First-principles data

We ran DFT-HSE06 on an H-decorated N dangling bond with two Si neighbours near the interface of Si₃N₄ on the polar surfaces of GaN (a-Si₃N₄/GaN(000-1) N-face, interface 2, 2.5 Å into the a-Si₃N₄) (remark: one site in one model; shallow levels aren't counted; a lower structure may be missing; a form with H as a separate proton is probably lower) and found that its stable charge across the gap of GaN is 0.00 e.
When oxygen on the nitrogen site near the Al₂O₃/GaN(0001) interface (interface 2 (Al₂O₃ on N-polar GaN(000-1)), 6.2 Å into the GaN) is calculated with DFT-r2SCAN (remark: one site in one model; shallow levels aren't counted), the stable charge across the gap of GaN is 1 e.